{"formula": "Mo(110), with half a layer of O in threefold hollows (2×1), after adsorbing 3.6 F per nm²", "case": "1.12 nm² cell", "xc": "r2SCAN+rVV10", "remark": "from a provisional projection", "average F–Mo ICOHP of added F bonded to 3 Mo [eV]": -1.84, "mean ICOBI per F–Mo bond, added F with 3 Mo neighbours": 0.20}